DFT results

compound	system	theory	remark	FE switching barrier height [meV per 4-atom cell]
single layer of SnS-type GeSe	fixed-cell homogeneous polarization reversal path at a biaxial strain of +4%	DFT-r2SCAN	not checked against measurements	580.17
one-monolayer-thick SnS nanosheet adopting the SnS structure type	fixed-cell homogeneous polarization reversal path at a biaxial strain of +1%	HSE06 on r2SCAN+rVV10 geometries	not checked against measurements; not at this method's own saddle	103.07
an SnS-type monolayer of GeS	uniform polarization reversal at fixed lattice	r2SCAN+rVV10	not checked against measurements	597.30
an SnS-type monolayer of SnSe	at -2% strain along the zigzag axis with the other axis held, uniform polarization reversal at fixed lattice	HSE06 on r2SCAN+rVV10 geometries	not checked against measurements; not at this method's own saddle	57.10